First-principles data

Q: What does DFT-r2SCAN give for ordered Ta₀.₅Nb₀.₅Tc (Fm-3m)?
A: The volume is 16.0 Å³ per atom.